Relaxed structures from a DFT study of S on P's site at the P core of the 30° Shockley partial in InP (F-43m)

They can include metastable forms and reference structures, such as a clean host or a free molecule. Learned potentials proposed many of the starting structures, and made any amorphous part.

The defect in the dipole's cell (In288P287S, net moment 1 μB), relaxed in r2SCAN:
576
Lattice="22.3452 -20.4671 0.9988 21.172 20.4671 -0.9253 0 0 16.707" pbc="T T T"
P 13.011 9.784 -0.41
In 15.438 10.626 -0.28
In 29.919 10.683 -0.332
P 15.47 13.191 -0.255
P 17.892 6.378 -0.232
P 25.149 6.381 -0.193
In 20.309 7.223 -0.192
In 27.551 7.24 -0.25
P 20.291 9.781 -0.208
P 27.526 9.796 -0.249
In 22.705 10.634 -0.199
P 22.719 13.193 -0.158
In 17.896 14.037 -0.174
In 25.13 14.053 -0.186
In 25.216 3.827 -0.133
P 17.969 16.597 -0.082
P 25.179 16.61 -0.103
In 20.396 17.464 -0.055
In 15.695 0.424 0.037
P 13.289 -0.438 0.121
In 27.996 -2.986 0.237
In 13.48 -2.988 0.287
P 32.975 -3.75 0.374
In 11.131 -6.364 0.518
In 32.951 -6.337 0.483
P 8.738 -7.24 0.636
P 11.086 -3.803 0.567
In 6.418 -2.997 0.772
In 35.417 -2.95 0.841
P 6.64 -0.442 0.927
In 4.239 0.433 0.996
P 42.943 -0.444 1.098
In 40.556 0.426 1.157
P 4.433 2.988 1.242
P 35.628 -0.408 1.265
In 6.877 3.821 1.306
P 6.93 6.385 1.408
In 35.944 3.903 1.514
P 35.975 6.446 1.554
In 9.367 7.199 1.606
P 11.858 2.903 1.717
P 33.536 3.138 1.706
In 31.145 7.301 1.704
P 31.133 9.843 1.734
In 11.798 10.662 1.66
In 14.274 3.794 1.845
P 14.238 6.363 1.76
P 28.764 6.395 1.831
In 16.66 7.216 1.846
P 16.655 9.779 1.818
In 26.316 10.637 1.847
P 19.183 2.973 1.946
In 28.816 3.839 1.894
P 21.527 6.376 1.902
In 23.936 7.227 1.895
P 23.909 9.782 1.886
In 19.075 10.628 1.878
P 19.098 13.189 1.916
P 26.317 13.19 1.892
In 21.516 14.045 1.936
P 31.289 -0.455 2.023
P 26.426 2.97 1.959
In 21.593 3.82 1.966
P 21.579 16.604 2.028
In 23.995 17.476 2.005
P 16.939 -0.432 2.122
P 24.18 -0.444 2.105
In 19.335 0.421 2.096
In 26.573 0.418 2.076
In 21.944 -16.621 2.248
In 12.023 0.367 2.216
P 19.532 -17.483 2.292
P 22.01 -14.063 2.333
In 24.427 -13.211 2.339
In 21.997 -6.393 2.334
P 21.932 -3.838 2.255
In 17.081 -2.984 2.277
In 24.342 -2.995 2.266
In 33.531 0.668 2.261
In 17.209 -13.185 2.394
P 24.449 -10.652 2.369
P 17.207 -10.636 2.422
In 19.615 -9.791 2.372
In 26.871 -9.812 2.414
P 26.861 -7.25 2.382
P 19.587 -7.237 2.35
In 14.75 -6.389 2.432
P 14.687 -3.839 2.374
P 29.237 -3.841 2.357
In 31.658 -2.973 2.406
In 12.37 -9.786 2.544
In 29.282 -6.404 2.457
P 31.73 -10.688 2.554
P 12.347 -7.237 2.576
P 34.167 -7.226 2.598
In 9.936 -2.934 2.736
In 7.547 -6.416 2.751
In 36.602 -6.411 2.822
P 7.566 -3.875 2.84
P 36.662 -3.847 2.911
In 39.112 -3.017 3.012
P 3.007 -0.43 3.07
In 0.61 0.431 3.133
In 7.845 0.428 3.057
P 39.367 -0.465 3.231
In 36.993 0.389 3.327
P 8.082 2.976 3.41
P 10.078 -0.546 3.514
P 37.108 2.963 3.562
In 10.552 3.718 3.738
P 10.578 6.31 3.719
In 34.776 7.287 3.655
In 32.362 4.003 3.809
P 32.347 6.524 3.797
In 12.995 7.2 3.828
P 13.008 9.779 3.768
In 29.925 10.651 3.843
P 17.891 6.376 3.945
In 27.552 7.237 3.923
P 27.524 9.788 3.926
In 15.432 10.628 3.897
P 15.46 13.195 3.923
P 15.54 2.955 3.957
P 30.029 2.976 3.971
In 17.951 3.819 4.019
In 25.214 3.822 4.041
P 25.151 6.377 3.981
In 20.307 7.222 3.984
P 20.288 9.779 3.968
In 22.701 10.632 3.977
P 22.712 13.189 4.018
In 17.886 14.036 4.006
In 25.121 14.05 3.99
In 30.106 0.405 4.128
P 22.816 2.968 4.061
P 17.949 16.597 4.107
P 25.167 16.606 4.081
In 20.374 17.465 4.123
P 27.733 -0.457 4.201
P 20.578 -0.436 4.183
In 15.76 0.407 4.23
In 22.972 0.415 4.181
P 23.136 -17.477 4.331
In 25.563 -16.621 4.335
In 20.714 -2.987 4.333
P 13.39 -0.451 4.303
In 18.332 -16.623 4.39
P 25.634 -14.061 4.427
In 20.804 -13.208 4.426
P 23.212 -7.245 4.43
In 18.376 -6.391 4.438
P 18.315 -3.84 4.358
P 25.568 -3.85 4.374
In 27.984 -3.002 4.42
P 18.394 -14.063 4.469
In 28.063 -13.221 4.493
P 28.093 -10.654 4.513
P 20.817 -10.649 4.458
In 16.001 -9.793 4.518
In 23.232 -9.802 4.453
P 15.975 -7.245 4.503
In 25.63 -6.407 4.459
P 32.987 -3.747 4.55
In 13.498 -2.992 4.484
P 13.597 -10.641 4.604
In 30.52 -9.808 4.624
P 30.532 -7.231 4.566
In 11.161 -6.442 4.711
In 32.953 -6.336 4.659
P 8.749 -7.274 4.815
P 11.136 -3.912 4.763
In 6.4 -2.982 4.943
In 35.449 -2.991 5.005
P 6.544 -0.424 5.104
In 4.171 0.442 5.197
In 33.563 0.661 5.201
P 42.895 -0.441 5.275
P 35.806 -0.471 5.438
In 40.507 0.428 5.356
P 4.412 2.995 5.43
In 6.858 3.831 5.491
P 6.921 6.392 5.597
In 35.963 3.904 5.662
P 35.978 6.446 5.729
In 9.362 7.197 5.779
In 11.796 10.661 5.835
P 11.825 2.859 5.882
P 33.566 3.113 5.858
P 14.226 6.337 5.933
In 31.139 7.294 5.911
P 31.134 9.83 5.922
In 14.256 3.761 6.01
In 28.807 3.837 6.042
P 28.757 6.39 6.007
In 16.649 7.202 6.02
P 16.647 9.767 5.992
In 26.312 10.624 6.022
P 19.198 2.974 6.117
P 26.419 2.967 6.135
In 21.604 3.823 6.141
P 21.53 6.377 6.077
In 23.938 7.223 6.069
P 23.905 9.776 6.062
In 19.068 10.617 6.054
P 19.091 13.178 6.09
P 26.304 13.174 6.066
In 21.506 14.038 6.111
P 31.454 -0.396 6.197
P 21.559 16.596 6.2
In 23.968 17.472 6.176
P 17.03 -0.445 6.289
P 24.159 -0.447 6.295
In 19.402 0.425 6.272
In 26.546 0.415 6.28
In 21.93 -16.616 6.425
P 21.929 -3.84 6.435
In 24.339 -2.998 6.446
In 12.03 0.319 6.359
P 19.515 -17.481 6.471
P 22.003 -14.058 6.51
In 24.422 -13.205 6.515
P 24.448 -10.645 6.545
In 19.615 -9.792 6.55
P 19.586 -7.238 6.531
In 21.996 -6.394 6.513
P 14.741 -3.877 6.534
P 29.257 -3.822 6.533
In 17.121 -2.995 6.451
In 17.212 -13.186 6.568
P 17.206 -10.636 6.601
In 26.872 -9.805 6.594
P 26.866 -7.241 6.56
In 14.775 -6.422 6.607
In 29.29 -6.389 6.635
In 31.679 -2.931 6.577
P 31.728 -10.69 6.732
In 12.392 -9.861 6.719
P 12.397 -7.332 6.737
P 34.163 -7.227 6.776
In 7.535 -6.447 6.912
In 9.95 -3.123 6.899
In 36.597 -6.41 7.008
P 7.536 -3.906 7.006
P 36.645 -3.845 7.114
In 39.088 -2.997 7.198
P 2.933 -0.434 7.245
In 7.65 0.418 7.249
In 0.561 0.439 7.302
P 39.29 -0.439 7.436
In 36.905 0.468 7.571
P 8.08 2.945 7.584
P 9.911 -0.652 7.718
P 37.094 3.017 7.754
In 34.772 7.26 7.844
In 10.56 3.709 7.91
P 10.574 6.3 7.891
P 13.005 9.776 7.941
In 32.358 3.898 7.963
P 32.358 6.446 7.969
In 12.993 7.197 7.996
In 29.914 10.646 8.019
P 15.553 2.961 8.122
P 29.997 2.998 8.141
P 17.894 6.379 8.118
In 27.548 7.225 8.104
P 20.286 9.778 8.145
P 27.518 9.776 8.102
In 15.432 10.62 8.072
P 15.463 13.186 8.098
In 30.182 0.457 8.244
P 22.818 2.967 8.242
In 17.963 3.823 8.185
In 25.218 3.822 8.221
P 25.146 6.375 8.16
In 20.311 7.222 8.159
In 22.699 10.627 8.153
P 22.702 13.183 8.194
In 17.888 14.033 8.179
In 25.111 14.037 8.162
P 25.135 16.59 8.248
In 15.828 0.419 8.349
P 17.952 16.593 8.272
In 20.375 17.463 8.302
P 13.485 -0.491 8.366
P 20.576 -0.437 8.389
P 27.793 -0.438 8.36
In 22.966 0.415 8.378
P 23.121 -17.473 8.509
In 25.545 -16.607 8.513
In 20.719 -2.989 8.518
In 18.333 -16.612 8.575
P 25.625 -14.05 8.606
In 20.803 -13.202 8.606
P 20.818 -10.644 8.637
In 23.233 -9.798 8.632
P 23.215 -7.24 8.608
In 18.379 -6.396 8.624
In 25.634 -6.399 8.636
P 18.321 -3.844 8.551
P 25.576 -3.841 8.551
In 13.551 -3.032 8.623
In 27.993 -2.987 8.591
P 18.392 -14.055 8.65
In 28.057 -13.219 8.678
P 28.09 -10.653 8.694
In 15.998 -9.805 8.703
P 15.978 -7.255 8.696
P 30.53 -7.232 8.743
P 32.975 -3.749 8.728
P 13.596 -10.664 8.808
In 30.518 -9.809 8.801
In 11.186 -6.571 8.842
In 32.95 -6.336 8.837
P 11.235 -4.062 8.851
P 8.744 -7.284 8.983
In 6.359 -3.006 9.102
In 35.417 -2.948 9.195
P 6.386 -0.448 9.272
In 4.055 0.465 9.368
P 42.907 -0.444 9.464
In 40.528 0.428 9.516
P 35.633 -0.406 9.619
P 4.402 3.002 9.603
In 6.865 3.813 9.664
P 6.922 6.377 9.775
In 35.944 3.902 9.876
P 35.974 6.445 9.927
P 9.97 -0.649 9.973
P 11.896 2.913 10.043
In 9.363 7.19 9.953
In 11.796 10.658 10.011
P 33.535 3.136 10.063
P 14.246 6.375 10.105
In 31.144 7.288 10.06
P 31.135 9.829 10.091
In 14.305 3.814 10.177
P 28.762 6.388 10.187
In 16.669 7.222 10.196
In 23.937 7.225 10.249
P 16.655 9.782 10.171
P 23.908 9.78 10.238
In 19.075 10.628 10.232
In 26.316 10.631 10.197
P 26.314 13.184 10.235
P 19.19 2.974 10.296
P 26.425 2.968 10.316
In 21.598 3.822 10.318
In 28.816 3.833 10.25
P 21.528 6.377 10.254
P 19.092 13.187 10.27
In 21.508 14.041 10.29
P 31.29 -0.454 10.378
In 12.259 0.391 10.395
In 26.573 0.416 10.437
P 21.56 16.599 10.382
In 23.971 17.468 10.355
P 16.978 -0.436 10.482
P 24.179 -0.443 10.475
In 19.365 0.425 10.463
P 19.517 -17.482 10.648
In 21.927 -16.614 10.606
P 21.933 -3.838 10.62
In 17.117 -2.987 10.634
In 24.344 -2.995 10.626
In 33.534 0.667 10.622
P 22.001 -14.057 10.689
In 24.418 -13.205 10.698
P 24.444 -10.646 10.725
In 19.615 -9.791 10.732
P 19.588 -7.237 10.717
P 26.858 -7.247 10.738
In 21.998 -6.393 10.694
P 14.732 -3.863 10.726
P 29.236 -3.84 10.712
In 17.208 -13.187 10.754
P 17.205 -10.636 10.788
In 26.867 -9.808 10.773
In 14.768 -6.414 10.787
In 29.28 -6.402 10.812
In 9.976 -3.106 10.829
In 31.657 -2.972 10.76
P 31.728 -10.696 10.907
In 12.388 -9.843 10.916
P 12.383 -7.306 10.946
P 34.164 -7.229 10.951
In 7.544 -6.428 11.081
P 7.566 -3.88 11.146
In 36.599 -6.412 11.176
In 7.832 0.399 11.206
P 36.659 -3.848 11.266
In 39.108 -3.018 11.372
P 2.926 -0.439 11.453
In 0.551 0.438 11.511
P 39.365 -0.467 11.6
In 36.991 0.386 11.691
P 8.144 2.913 11.735
P 37.106 2.961 11.924
In 34.775 7.295 12.031
In 10.602 3.717 12.073
P 10.587 6.305 12.064
P 13.009 9.783 12.119
In 32.364 4.005 12.166
P 32.348 6.526 12.157
In 13.003 7.206 12.174
In 29.926 10.661 12.191
P 15.542 2.971 12.303
P 30.03 2.978 12.328
P 17.895 6.378 12.297
P 25.152 6.379 12.336
In 20.312 7.223 12.337
In 27.553 7.241 12.278
P 20.292 9.781 12.321
P 27.526 9.794 12.278
In 15.434 10.63 12.25
In 22.705 10.634 12.33
P 15.461 13.197 12.277
In 25.129 14.052 12.334
P 22.813 2.969 12.418
In 17.959 3.821 12.368
In 25.212 3.823 12.397
P 22.719 13.192 12.368
In 17.888 14.037 12.363
P 25.182 16.609 12.414
In 15.731 0.422 12.534
In 30.109 0.406 12.484
P 17.952 16.597 12.465
In 20.378 17.463 12.486
P 13.334 -0.457 12.572
P 27.737 -0.455 12.56
P 20.563 -0.433 12.568
In 22.962 0.417 12.55
P 23.123 -17.473 12.688
In 25.55 -16.611 12.696
P 18.311 -3.833 12.736
P 25.569 -3.848 12.732
In 20.713 -2.985 12.699
In 18.328 -16.622 12.751
P 18.393 -14.064 12.829
P 25.627 -14.054 12.786
In 20.802 -13.207 12.786
P 20.817 -10.649 12.817
In 23.231 -9.801 12.812
P 23.213 -7.244 12.788
In 18.375 -6.387 12.804
In 25.63 -6.404 12.815
In 13.507 -3.006 12.791
In 27.985 -3.001 12.776
In 28.059 -13.224 12.856
P 28.092 -10.657 12.869
In 15.999 -9.786 12.885
P 15.97 -7.236 12.881
P 30.532 -7.233 12.919
P 32.986 -3.748 12.904
P 13.594 -10.63 13.004
In 30.52 -9.811 12.977
In 11.149 -6.415 13.004
In 32.952 -6.338 13.013
P 11.118 -3.858 12.979
P 8.745 -7.259 13.156
In 6.415 -2.978 13.259
In 35.448 -2.993 13.361
P 6.627 -0.42 13.355
In 4.224 0.434 13.488
In 33.565 0.662 13.555
P 42.895 -0.444 13.668
In 40.507 0.426 13.73
P 35.805 -0.474 13.799
P 4.439 2.986 13.766
In 6.897 3.791 13.82
P 6.937 6.361 13.939
In 35.962 3.906 14.023
P 35.981 6.448 14.095
In 9.369 7.192 14.127
P 11.867 2.919 14.242
P 33.567 3.113 14.215
In 11.798 10.66 14.189
P 14.24 6.371 14.286
In 31.141 7.315 14.265
P 16.657 9.781 14.346
P 31.131 9.856 14.278
In 14.292 3.808 14.365
In 28.809 3.846 14.396
P 21.528 6.376 14.432
P 28.761 6.402 14.362
In 16.665 7.219 14.373
In 23.938 7.226 14.424
P 23.911 9.782 14.416
In 19.079 10.627 14.408
In 26.318 10.636 14.376
P 19.105 13.187 14.444
P 26.313 13.19 14.415
P 19.184 2.974 14.476
P 26.421 2.972 14.49
In 21.595 3.819 14.497
In 21.523 14.046 14.465
In 24.009 17.477 14.525
P 31.457 -0.396 14.553
In 19.324 0.422 14.633
In 26.547 0.419 14.636
P 21.591 16.604 14.553
S 9.9 -0.619 14.667
P 16.917 -0.425 14.658
P 24.16 -0.445 14.654
In 12.188 0.417 14.676
P 19.517 -17.483 14.828
In 21.93 -16.618 14.786
P 21.929 -3.839 14.797
In 17.084 -2.977 14.81
In 24.339 -2.996 14.804
P 22.004 -14.06 14.868
In 17.213 -13.182 14.928
In 24.421 -13.205 14.877
P 24.45 -10.646 14.901
In 19.616 -9.79 14.908
In 26.872 -9.803 14.947
P 19.586 -7.236 14.891
P 26.869 -7.241 14.913
In 21.996 -6.393 14.871
P 14.686 -3.832 14.902
P 29.26 -3.823 14.886
In 31.68 -2.931 14.931
P 17.207 -10.632 14.963
In 14.746 -6.386 14.965
In 29.292 -6.39 14.988
P 31.731 -10.695 15.082
In 12.367 -9.768 15.088
P 12.336 -7.212 15.113
P 34.164 -7.228 15.13
In 9.948 -3.095 15.127
In 7.541 -6.422 15.261
P 7.545 -3.871 15.338
In 36.598 -6.41 15.363
P 36.648 -3.846 15.469
In 7.761 0.434 15.523
In 39.091 -3 15.555
P 3.04 -0.43 15.59
In 0.64 0.43 15.66
P 39.29 -0.443 15.803
In 36.907 0.465 15.929
P 8.133 2.944 15.933
P 37.099 3.012 16.108
P 10.583 6.319 16.246
In 34.764 7.291 16.192
In 10.597 3.737 16.287
In 32.359 3.908 16.315
P 32.358 6.458 16.321
In 13.003 7.207 16.359
P 15.533 2.971 16.488
P 30 3.004 16.494
In 17.952 3.82 16.548
In 30.185 0.462 16.596
P 22.815 2.969 16.596
P 20.547 -0.435 16.729
P 27.799 -0.437 16.711
In 22.945 0.416 16.724
P 23.146 -17.478 16.857
In 18.337 -16.615 16.931
In 25.572 -16.624 16.86
P 18.296 -3.834 16.901
P 25.58 -3.841 16.904
In 20.7 -2.987 16.87
P 18.397 -14.058 17.004
P 25.637 -14.063 16.956
In 20.807 -13.204 16.962
In 28.067 -13.227 17.018
P 28.094 -10.659 17.04
P 20.823 -10.647 16.991
In 23.236 -9.798 16.987
P 15.959 -7.234 17.045
P 23.219 -7.241 16.961
In 18.366 -6.387 16.974
In 25.637 -6.399 16.989
In 15.991 -9.786 17.054
P 30.531 -7.235 17.096
P 13.582 -10.625 17.153
In 30.521 -9.812 17.152
